Simulation summary

Compound  Space group  Theory  Result  lab value
YMo  C2/m  r²SCAN  volumetric mass density 6.30 g/cc; ΔE vs. competing phases 97 meV atom⁻¹; E_coh per atom 4.78 eV per atom; DOS at the Fermi level 0.81 per eV per atom  -
Y2ZnAs2Se  #160  r2SCAN+rVV10  volumetric mass density 5.47 g/cc; ΔE vs. competing phases 11 meV atom⁻¹; E_coh per atom 4.68 eV per atom; DOS at the Fermi level 0.03 per eV per atom  -
copper(II) metasilicate  #57  r2SCAN+U  volumetric mass density 3.97 g/cc; ΔE vs. competing phases 34 meV atom⁻¹  -
Cu3PdSbSe5  #1  r2SCAN+rVV10  volumetric mass density 6.07 g/cc; E_coh per atom 3.48 eV per atom; DOS at the Fermi level 0.532 per eV per atom  -
AlSn2Bi  #160  r2SCAN+rVV10  volumetric mass density 5.86 g/cc; ΔE vs. competing phases 44 meV atom⁻¹; E_coh per atom 3.26 eV per atom; DOS at the Fermi level 0.01 per eV per atom  -
CoRhAs  Pnma  r²SCAN  volumetric mass density 9.42 g/cc; ΔE vs. competing phases 191 meV atom⁻¹; E_coh per atom 4.52 eV per atom; DOS at the Fermi level 0.36 per eV per atom  -
bismuth orthoniobate  #146  SCAN  volumetric mass density 5.10 g/cc  BiNbO4 (phase not stated): density = 7.297 g/cm³ (from XRD lattice parameters)
FeV(BO3)2  #149  r2SCAN+U  volumetric mass density 4.07 g/cc; ΔE vs. competing phases 72 meV atom⁻¹  -
CoSnF7  #148  r2SCAN+U+rVV10  volumetric mass density 4.59 g/cc  -
W2NiC2  #25  r²SCAN  volumetric mass density 14.30 g/cc; ΔE vs. competing phases 39 meV atom⁻¹; E_coh per atom 7.27 eV per atom; DOS at the Fermi level 0.34 per eV per atom  -
NiTi6N7  #11  r²SCAN  volumetric mass density 5.27 g/cc; ΔE vs. competing phases 68 meV atom⁻¹; E_coh per atom 6.37 eV per atom; DOS at the Fermi level 0.32 per eV per atom  -
ScWRu2  Fm-3m  GGA-PBEsol  volumetric mass density 11.88 g/cc; ΔE vs. competing phases 101 meV atom⁻¹; DOS at the Fermi level 0.86 per eV per atom  -